Calculated properties

crystal & space group & case & method & result & experiment \\
\hline
Mg2GeSnO6 & R3 & - & SevenNet-0+D3(BJ) (machine-learned potential) & frequency of the lowest Γ-point optical mode (negative values denote imaginary frequencies) 162.9 cm^-1 & - \\
SnSi4C5 & P3m1, trigonal & - & MACE-MPA-0 (machine-learned potential) & frequency of the lowest Γ-point optical mode (negative values denote imaginary frequencies) 91.79 cm^-1 & - \\
chalcopyrite CdGeAs2 & - & -0.75% (001) biaxial strain & LDA & frequency of the lowest Γ-point optical mode (negative values denote imaginary frequencies) 43.81 cm^-1 & - \\
hexagonal Lu2O3 & - & -0.75% (0001) biaxial strain & PBE+D3 & frequency of the lowest Γ-point optical mode (negative values denote imaginary frequencies) 99.60 cm^-1 & - \\
GeSiN2O & P21, monoclinic & +1.5% (010) biaxial strain, out-of-plane dimension fixed & PBEsol & frequency of the lowest Γ-point optical mode (negative values denote imaginary frequencies) 156.1 cm^-1; average high-frequency dielectric constant 3.705; long-wavelength index of refraction (isotropic average) 1.925 & - \\
pyrite-type RuTe2 & - & - & r2SCAN & frequency of the lowest Γ-point optical mode (negative values denote imaginary frequencies) 104.8 cm^-1 & - \\
BiSbO4 & Cmmm, orthorhombic & - & PET-MAD-S 1.6 (machine-learned potential) & frequency of the lowest Γ-point optical mode (negative values denote imaginary frequencies) 47.17 cm^-1 & - \\
SnPbSi14 & P-42m & - & PBEsol & frequency of the lowest Γ-point optical mode (negative values denote imaginary frequencies) 62.26 cm^-1 & - \\
CsCdI2Br & Pmmm, orthorhombic & uniaxial ε_[010] = +2.4%, ε⊥ = 0 & LDA & frequency of the lowest Γ-point optical mode (negative values denote imaginary frequencies) 25.22 cm^-1 & - \\
CdZnSSe & P3m1, trigonal & cell parameters taken from MgZnSSe & LDA & frequency of the lowest Γ-point optical mode (negative values denote imaginary frequencies) 21.53 cm^-1 & - \\
In2PAs & R3m, rhombohedral & - & PET-MAD-S 1.6 (machine-learned potential) & frequency of the lowest Γ-point optical mode (negative values denote imaginary frequencies) 47.83 cm^-1 & - \\
Hf2SSe3 & P3m1, trigonal & - & MACE-MPA-0+D3(BJ) (machine-learned potential) & frequency of the lowest Γ-point optical mode (negative values denote imaginary frequencies) 23.29 cm^-1 & - \\
TaRuNiAl & P4mm, tetragonal & - & PBEsol & frequency of the lowest Γ-point optical mode (negative values denote imaginary frequencies) 136.1 cm^-1 & - \\
MgPb3 & Pm-3m, cubic & cell parameters taken from MgIn3 & MACE-MPA-0 (machine-learned potential) & frequency of the lowest Γ-point optical mode (negative values denote imaginary frequencies) 56.78 cm^-1 & - \\
cubic BaZrO3 & Pm-3m, cubic & -0.8% (110) biaxial strain & PBE & frequency of the lowest Γ-point optical mode (negative values denote imaginary frequencies) 96.22 cm^-1; average high-frequency dielectric constant 4.876 & unstrained BaZrO3 (Pm-3m): electronic permittivity = 4 \\
Ca3In & Fm-3m, cubic & - & CHGNet 0.3.0 (machine-learned potential) & frequency of the lowest Γ-point optical mode (negative values denote imaginary frequencies) 80.18 cm^-1 & - \\